Formula; Space group; Theory; Cell volume per atom [Å^3/atom]
Tl2WMoO8; Immm; r²SCAN; 13